Computed values

With r²SCAN+rVV10, we obtain for W2V2Se3Te5 [P3m1] a density of states within about 0.4 eV of the Fermi level of 0.261 states/eV per atom, a spin polarisation near the Fermi level of 16.65 % and a largest spin moment on one atom of 1.162 μB. Calculations on Nb3CrC2N2 [P3m1] (no spin) with r²SCAN yield a density of states within about 0.4 eV of the Fermi level of 0.544 states/eV per atom. Calculations on intermetallic MnCu₁₄Al [P4/mmm] with PBEsol+SOC yield a density of states within about 0.4 eV of the Fermi level of 0.363 states/eV per atom, a largest spin moment on one atom of 3.650 μB and a largest orbital moment on one atom, in size of 0.009 μB. With r²SCAN, we obtain for intermetallic Y₃Pd₂Al₇ [R-3m] (uniaxial [0001] strain of +2%, laterally clamped) a density of states within about 0.4 eV of the Fermi level of 0.442 states/eV per atom, an energy relative to the unstrained cell of 4.515 meV/atom and a uniaxial stress, positive in tension of 3.838 GPa. With HSE06, we obtain for intermetallic Ta₆CrOsRu₄ [Immm] a density of states within about 0.4 eV of the Fermi level of 0.631 states/eV per atom. With rev-vdW-DF2, we obtain for S4 Se3 Sn4 Te1 [P3m1] a density of states within about 0.4 eV of the Fermi level of 0.213 states/eV per atom. With r²SCAN+SOC, we obtain for Se3 Sn4 Ta4 Te1 [I4mm] ((001)-plane biaxial strain: -2%) a density of states within about 0.4 eV of the Fermi level of 0.476 states/eV per atom. With r²SCAN, we obtain for Cu2ZnSnS3Se [Cc] (+2% biaxial strain in the (001) plane) a density of states within about 0.4 eV of the Fermi level of 0.290 states/eV per atom, an energy relative to the unstrained cell of 5.066 meV/atom and a mean in-plane stress, positive in tension of 2.079 GPa. Calculations on Ag1 Al8 Ir1 Ni2 Rh4 [Imm2] with r²SCAN yield a density of states within about 0.4 eV of the Fermi level of 0.411 states/eV per atom. With r²SCAN, we obtain for P1 S4 Sb3 Tl4 [Cm] a density of states within about 0.4 eV of the Fermi level of 0.159 states/eV per atom. Calculations on magnesium silver zinc telluride (MgAgZn₂Te₄) [Ama2] (same cell size and shape as MgAgZn₂Se₄) with GGA-PBEsol yield a density of states within about 0.4 eV of the Fermi level of 0.273 states/eV per atom, a shear modulus (Hill average) of 17.45 GPa, a Young's modulus (Hill average) of 48.22 GPa, a Poisson's ratio (Hill average) of 0.381, a longitudinal speed of sound in a polycrystal of 3.684 km/s and a transverse speed of sound in a polycrystal of 1.614 km/s. With r²SCAN, we obtain for chromium palladium telluride (CrPd₅Te) [P4/mmm] a density of states within about 0.4 eV of the Fermi level of 0.703 states/eV per atom and a largest spin moment on one atom of 3.711 μB. Calculations on full-Heusler VRu₂Ga with WC yield a density of states within about 0.4 eV of the Fermi level of 0.335 states/eV per atom. With TPSS, we obtain for VTi3S4Te4 [P3m1] a density of states within about 0.4 eV of the Fermi level of 0.572 states/eV per atom, a spin polarisation near the Fermi level of 8.60 % and a largest spin moment on one atom of 0.947 μB. With r²SCAN, we obtain for C₁₂H₁₆Cl₂AgN₄O₂ [P-1] (remark: doubtful: a missing or small moment may come from starting with too little spin, or none) a density of states within about 0.4 eV of the Fermi level of 0.073 states/eV per atom. With r²SCAN, we obtain for magnesium iridium aluminum silicide (Mg₄Ir₈Al₃Si) [Pm-3m] (remark: doubtful) a density of states within about 0.4 eV of the Fermi level of 0.229 states/eV per atom.